DFT results

Within DFT-PBEsol, Fe3Mn2Ni7 in F222, orthorhombic is found to have a heat of formation of 0.02 eV per atom.
Within DFT-r2SCAN, CuGa3AsPTe2 in I212121 is found to have a heat of formation of -0.39 eV per atom.
Within DFT-PBEsol, IrO8Ti2W in Cmm2, orthorhombic is found to have a heat of formation of -2.30 eV per atom.
GaHRbSb in P3m1, trigonal was studied in PET-OMAD-S (machine-learned potential), where its heat of formation equals -0.33 eV per atom.
A sheet of Bi2OS2 in C2/m, monoclinic (1 ML) was studied in rVV10, where its heat of formation equals -0.62 eV per atom.
Within TM, CrMnTi2Zr2 in Cmcm, orthorhombic (remark: doubtful: it includes the strain energy of another functional's geometry) is found to have a heat of formation of -0.01 eV per atom.
Within r2SCAN+SOC, AgCuSb in P4/nmm, tetragonal is found to have a heat of formation of 0.06 eV per atom.
Within DFT-HSE06, In5ScTi4 in P4/mmm, tetragonal (remark: doubtful: it includes the strain energy of another functional's geometry) is found to have a heat of formation of -0.30 eV per atom.
Within PET-OMAD-S (machine-learned potential), Al2As3Ga3N2 in R3m, rhombohedral is found to have a heat of formation of -0.24 eV per atom.
Within MS1, ordered Ta0.75Nb0.25Rh3 in Im-3m, cubic is found to have a heat of formation of -0.65 eV per atom.
Within r2SCAN+rVV10, FeGaMnV in F-43m, cubic (remark: doubtful: it includes the strain energy of another functional's geometry) is found to have a heat of formation of -0.22 eV per atom.
Within vdW-DF, cubic Li2S (remark: doubtful: it includes the strain energy of another functional's geometry) is found to have a heat of formation of -1.51 eV per atom. In experiments on it, the formation enthalpy is -446 kJ/mol (298 K).
Within DFT-PBEsol, AgCuP2Se2 in Pmc2_1, orthorhombic is found to have a heat of formation of -0.07 eV per atom.
Within MACE-MPA-0 (machine-learned potential), SrCaCu4O4 in I-4m2 is found to have a heat of formation of -1.49 eV per atom.
Within DFT-r2SCAN, NbRhTaTi in P4mm, tetragonal is found to have a heat of formation of -0.38 eV per atom.
GeSc2Te4 in I-4m2, tetragonal was studied in PET-OMat-S (machine-learned potential), where its heat of formation equals -0.81 eV per atom.
Within r2SCAN+SOC, Cl6InK4Tl in C2/m, monoclinic is found to have a heat of formation of -1.82 eV per atom.
Within r2SCAN+SOC, BaRh2Zn in R-3m, rhombohedral is found to have a heat of formation of -0.35 eV per atom.
S8Ta2VW in Pmm2, orthorhombic was studied in r2SCAN+D3(BJ), where its heat of formation equals -1.17 eV per atom.
Within DFT-HSE06, Ca2MnO8V2 in C2/m, monoclinic is found to have a heat of formation of -2.66 eV per atom.
Al5Cu2Ni3 in Cmmm, orthorhombic was studied in PET-OMat-S (machine-learned potential), where its heat of formation equals -0.48 eV per atom.
Y2PbTe4 in C2/m was studied in BEEF-vdW (remark: doubtful: it includes the strain energy of another functional's geometry), where its heat of formation equals -1.10 eV per atom.
Si4Ta3Ti in Cmc2_1, orthorhombic was studied in DFT-PBEsol, where its heat of formation equals -0.58 eV per atom.
Within DFT-r2SCAN, TiV2C2 in Immm is found to have a heat of formation of -0.78 eV per atom.
Mg2SeTe in I-42d was studied in optB86b-vdW (remark: doubtful: it includes the strain energy of another functional's geometry), where its heat of formation equals -1.07 eV per atom.
AlCoRhZn in F-43m, cubic was studied in DFT-PBEsol, where its heat of formation equals -0.52 eV per atom.
Within DFT (LDA), As3Ga2In3PSb in Cm, monoclinic (remark: doubtful: it includes the strain energy of another functional's geometry) is found to have a heat of formation of -0.16 eV per atom.
AsCrHf in P-62m, hexagonal was studied in DFT-HSE06, where its heat of formation equals -0.39 eV per atom.
Within r2SCAN+D3(BJ)-ATM+SOC, As4Ga5In3N4 in P3m1, trigonal is found to have a heat of formation of -0.06 eV per atom.
Cu2HfS2Se in C2/m, monoclinic was studied in DFT-PBEsol, where its heat of formation equals -0.85 eV per atom.
AgPS in Pnma, orthorhombic was studied in DFT-HSE06, where its heat of formation equals -0.17 eV per atom.
Within DFT (LDA), Al3FeSc4 in P4/mmm, tetragonal (remark: doubtful: it includes the strain energy of another functional's geometry) is found to have a heat of formation of -0.45 eV per atom.